| Crystal | Space group | Theory | K0 [GPa] |
|---|---|---|---|
| LaPdGa5 | P4/mmm | DFT (r2SCAN) | 78 |
| tetragonal calcium yttrium selenide (CaYSe₂) | P4/mmm | DFT (r2SCAN) | 68 |
| La2HfIr4Si3 | P-4m2 | DFT (r2SCAN) | 167 |
| tetragonal intermetallic Sc₄Cu₃Ag | P4/mmm | DFT (r2SCAN) | 94 |
| monoclinic magnesium titanium niobium nitride (Mg₂TiNbN₄) | P2/m | DFT (r2SCAN) | 221 |
| Y5TaRu6 | Immm | DFT (r2SCAN) | 135 |
| tetragonal intermetallic Ni₅Pt₄ | I4/mmm | DFT (r2SCAN) | 221 |
| SrAu4 | C2/m | DFT (r2SCAN) | 80 |
| orthorhombic scandium cobalt phosphide (ScCoP) | Pnma | DFT (r2SCAN) | 155 |
| CaAg4Si2 | Cmmm | DFT (r2SCAN) | 88 |
| monoclinic hafnium zirconium sulfide (HfZr₂S₆) | C2/m | r²SCAN+rVV10 | 38 |
| orthorhombic barium platinum silicide (Ba₂PtSi₃) | Fmmm | DFT (r2SCAN) | 66 |
| tetragonal yttrium manganese rhodium germanide (YMnRhGe₂) | I-4m2 | DFT (r2SCAN) | 121 |
| Ti2RuSi2 | P4/mbm | DFT (r2SCAN) | 186 |
| Cu2InSeS2 | Cc | DFT (r2SCAN) | 74 |
| tetragonal barium ruthenium phosphide (BaRu₂P₂) | I4/mmm | DFT (r2SCAN) | 98 |
| tetragonal lutetium nickel phosphide (LuNi₄P₂) | P4₂/mnm | DFT (r2SCAN) | 189 |
| tetragonal thulium rhodium germanide (TmRh₂Ge₂) | I4/mmm | DFT (r2SCAN) | 151 |
| orthorhombic calcium vanadium nitride (Ca₂VN₃) | Cmc2₁ | DFT (r2SCAN) | 109 |
| Y3RhPt2InSn2 | Amm2 | DFT (r2SCAN) | 115 |
| orthorhombic silver chromium tin sulfide (AgCrSnS₄) | Imma | DFT (r2SCAN) | 79 |
| tetragonal intermetallic TiV₅Ir₂ | P-4m2 | DFT (r2SCAN) | 242 |
| monoclinic C₈H₄ClN₂OTl | P2₁/c | r²SCAN+rVV10 | 14 |
| triclinic C₁₄H₁₁GdN₂O₁₁ | P-1 | r²SCAN+rVV10 | 32 |